Calculated properties

We ran HISS on a Ni dopant on a Ga site (Ni_Ga) in GaP (overall spin moment 3 μB when the defect charge is 0, 2 μB when it is -1) (remark: this method missed its lab check) and found that its (0/-1) defect level above the top of the valence band is 0.25 eV and its (0/-1) defect level below the bottom of the conduction band is 2.29 eV. When GaP (F-43m) is measured, the defect level above the valence band is 500 meV, or 0.5 eV (for Ni, deep acceptor, Ni3+ (d7)) and the defect level below the conduction band is 0.82 eV (for Ni, acceptor, one of two levels).
When RhCl(CO) adsorbed on O-precovered Rh(211) with 15.0 O atoms per nm² (A = 1.07 nm²) is calculated with rev-vdW-DF2 (remark: the surface itself rearranges; the layer rearranges into a higher form than its reference, and a lower one may exist; the search may have missed a lower arrangement of the layer), the shortest Rh_ads–Rh_surf distance is 3.05 angstrom, the Rh–C bond length in the adsorbate is 1.86 angstrom, the C–O bond length in the adsorbate is 1.14 angstrom and the Rh–Cl bond length in the adsorbate is 2.30 angstrom.